First-principles data

Calculations on the band of the rock of CH3 bonded to N (the lower in wavenumber of 2 such; 3 modes per cell) at the reacting site after the step O-H* + SiMe3(NMe2) → O-SiMe2(NMe2)* + CH4 on amorphous SiO2 surface model (OH coverage = 4.1 nm⁻²) (1.5 nm² cell) with rev-vdW-DF2 (remark: not checked against measurements; one small patch, and a learned potential made the glass; the product may have lower forms) yield an infrared intensity (per cell, field normal to the surface) of 67 km/mol.

With r2SCAN+rVV10, we obtain for the band of the Si-H stretch of SiH2 bonded to two Si (4 modes per cell) at the reacting site before the step H* + H* → H2(g) (with both atoms from the first of two neighbouring top atoms that aren't dimerised (SiH-H and SiH-H); each site atom also has an outer H) on H-terminated Si(001)-(2×1) (2.4 nm² cell) (remark: not checked against measurements; this method's intensities are noisy on Si and Ge, and weak ones by twofold or more) an infrared intensity (per cell, field normal to the surface) of 29 km/mol.

With rev-vdW-DF2, we obtain for the band of the N-H stretch of hydrogen-bonded NH bonded to two Si (one mode per cell) at the reacting site after the step N-H* + SiMe3Cl → N-SiMe3* + HCl on β-Si3N4(0001) functionalized with NH2 at 6.0/nm² and NH at 6.0/nm² (1.5 nm² cell) (remark: not checked against measurements; the product may have lower forms) an infrared intensity (per cell, field normal to the surface) of 63 km/mol.